Computed values

gaseous PtCl2(tmeda)⁺, cation of: dichloro(tetramethylethylenediamine)platinum
functional: ωB97M-V//ωB97X-D3(BJ)
spin degeneracy of the electronic ground state: 2

gaseous Ni(SiClF2)(tmeda)Cl, tmeda: tetramethylethylenediamine
functional: ωB97M-V//ωB97X-D3(BJ)
ground-state spin degeneracy 2S+1: 1

gaseous Fe(C6H6)(C4H6)⁺, cation of: (benzene)(butadiene)iron
functional: ωB97M-V//ωB97X-D3(BJ)
spin degeneracy of the electronic ground state: 2

gaseous VH(OEt)3⁻, anion of: triethoxohydridovanadium
functional: ωB97M-V//ωB97X-D3(BJ)
spin degeneracy of the electronic ground state: 3

gaseous W(NH2)Br4
functional: ωB97M-V//ωB97X-D3(BJ)
ground-state spin degeneracy 2S+1: 2

gaseous Ni(CH3NC(CH3)NCH2)(Me-amd), Me-amd: N,N'-dimethylacetamidinate
functional: ωB97M-V//ωB97X-D3(BJ)
remark: spin-contaminated
ground-state spin degeneracy 2S+1: 2

gaseous V(SMe)4⁻, anion of: tetrakis(methanethiolato)vanadium
functional: ωB97M-V//ωB97X-D3(BJ)
spin degeneracy of the electronic ground state: 3

gaseous Co(EtCp)(SiH3)
functional: ωB97M-V//ωB97X-D3(BJ)
ground-state spin degeneracy 2S+1: 4

gaseous Ni(OH)2
functional: ωB97M-V//ωB97X-D3(BJ)
ground-state spin degeneracy 2S+1: 3

gaseous Cr(CO)4(NMe3)⁻, anion of: tetracarbonyl(trimethylamine)chromium
functional: ωB97M-V//ωB97X-D3(BJ)
spin degeneracy of the electronic ground state: 2

gaseous CoCp(C2Me2), name: (2-butyne)(cyclopentadienyl)cobalt
functional: ωB97M-V//ωB97X-D3(BJ)
remark: a ground state's spin is unsure
spin degeneracy of the electronic ground state: 3

gaseous Ir(OOH)F5
functional: ωB97M-V//ωB97X-D3(BJ)
remark: spin-contaminated
ground-state spin degeneracy 2S+1: 2